Crystal; Symmetry; Theory; Formation energy from the elements [eV atom⁻¹]
Ge2ZrSnO6; Fm-3m; PBE; -1.5
CuCoFeF6; P321; PBE+U; -2.2